{"formula": "gas-phase addition Mo((CH3)3CN)2Cl2 + HCl → Mo((CH3)3CNH)((CH3)3CN)Cl3", "xc": "ωB97X-D3(BJ)", "Hirshfeld partial charge on Mo in the reaction product [e]": 0.72}
{"formula": "gas-phase reaction Mo(MeCp)(CO)(NO) + Si(OH)3(Si(OH)3) → Mo(Si(OH)3)2(MeCp)(CO)(NO)", "case": "second reactant: a molecular model of an oxygen vacancy, which is an Si-Si bond; surface modeled: silica", "xc": "ωB97X-D3(BJ)", "Hirshfeld partial charge on Mo in the reaction product [e]": 0.31}